When the reaction Sc(N(CH3)2)2* + H* → Sc(N(CH3)2)* + HN(CH3)2* on Sc/Si-terminated ScSi(010) (axes c < a < b) is calculated with r2SCAN+rVV10//rev-vdW-DF2 (remark: this method puts whole depositions too far uphill), the ΔE of reaction with adsorbates at infinite separation is 1.38 eV.

When the reaction O-GaEt2* + O3 → O-GaEt(OOOEt)* (oxidant's insertion; following O-H* + GaEt3 → O-GaEt2* + C2H6; the grafted Ga is bonded to one O and one OH of the surface) on hydroxyl-covered β-Ga2O3(010) surface bearing 5.8 terminal and 5.8 bridging OH groups nm⁻² (1.37 nm² slab cell) is calculated with rev-vdW-DF2//r2SCAN+rVV10 (remark: not checked against measurements), the product energy referenced to the separated reactants is -3.42 eV.

We ran RPBE//rev-vdW-DF2 on the surface reaction Al(CH3)2Cl* + RuCl2(CO)3* ⟶ Al(CH3)2Cl2* + RuCl(CO)3* on the Al/Ru-terminated RuAl(110) slab (remark: this method puts whole depositions too far uphill; a bond is so stretched that an adsorbate may be little more than its pieces) and found that its ΔE of reaction with adsorbates at infinite separation is -0.09 eV.

We ran RPBE//rev-vdW-DF2 on CHCHCCHCHCHO(ads) → CHCHCCHCHCO(ads) + H(ads) on the Rh(100) surface (remark: not checked against measurements) and found that its ΔE of reaction with adsorbates at infinite separation is -0.48 eV.

When the reaction CH3CH2I* → CH3CHI* + H* on Ru(0001) precovered with 1.3 hfac per nm² (1.59 nm² cell, hfac: hexafluoroacetylacetonate) is calculated with r2SCAN+rVV10//rev-vdW-DF2 (remark: not checked against measurements), the ΔE of reaction with adsorbates at infinite separation is -0.33 eV.

We ran optB88-vdW//rev-vdW-DF2 on the conversion of adsorbed Ir(CH2CHCH2)2 and adsorbed oxygen into adsorbed Ir(CH2CHCH2) and adsorbed CH2CH(CH2)O on Ir(100) (remark: this method puts whole depositions too far uphill) and found that its ΔE of reaction with adsorbates at infinite separation is 0.01 eV.

We ran r2SCAN+rVV10//rev-vdW-DF2 on the reaction cyclo[CH2CH2CH2CH2CH2]* → cyclo[CH2CH2CH2CH2CH]* + H* on Mo/Si-terminated tetragonal MoSi2(110) (remark: not checked against measurements) and found that its ΔE of reaction with adsorbates at infinite separation is 0.40 eV.

When the reaction Al(dmap)(CH3)* → Al(CH3)* + dmap* on Al/Cu-terminated η2-CuAl(001) (axes b < c < a) (dmap: 1-dimethylamino-2-propoxide) is calculated with optB88-vdW//rev-vdW-DF2 (remark: this method puts whole depositions too far uphill), the ΔE of reaction with adsorbates at infinite separation is 0.33 eV.

We ran RPBE//rev-vdW-DF2 on Hf(N(CH3)2)4(NH2)(ads) → Hf(N(CH3)2)4(ads) + NH2(ads) on the Hf/N-terminated HfN(100) surface (remark: this method puts whole depositions too far uphill) and found that its ΔE of reaction with adsorbates at infinite separation is 0.45 eV.

When the reaction Ta(N(CH3)2)2* → Ta(N(CH3)2)* + N(CH3)2* on Al-terminated Al3Ta(110) precovered with 17.2 Al per nm² (simulation cell of 1.4 nm² in the surface plane) is calculated with rev-vdW-DF2 (remark: this method puts whole depositions too far uphill; the surface itself rearranges; an adsorbed state may be short-lived), the ΔE of reaction with adsorbates at infinite separation is -0.15 eV.

When the reaction O-H* + Mn(iPr-amd)2 → O-Mn(iPr-amd)* + HiPr-amd (first ligand exchange; iPr-amd = N,N'-diisopropylacetamidinato) on hydroxylated α-Al2O3(0001) surface (15.3 bridging OH nm⁻²) (1.37 nm² slab cell) is calculated with rev-vdW-DF2//r2SCAN+rVV10 (remark: not checked against measurements), the overall reaction energy, from separated reactants to separated products is -0.19 eV, the energy of reaction from isolated reactants to isolated products, at the best site identified is -0.55 eV, the energy change from separated reactants to products still adsorbed on the surface is -0.78 eV and the product desorption energy is 0.59 eV.

We ran rev-vdW-DF2 on the fragmentation of surface-bound Ni(CH3CH(CH2)NCHCHNCH(CH3)CH3) into adsorbed atomic nickel and adsorbed CH3CH(CH2)NCHCHNCH(CH3)CH3 on the aluminum-terminated NiAl(100) facet (remark: this method puts whole depositions too far uphill) and found that its ΔE of reaction with adsorbates at infinite separation is -0.24 eV.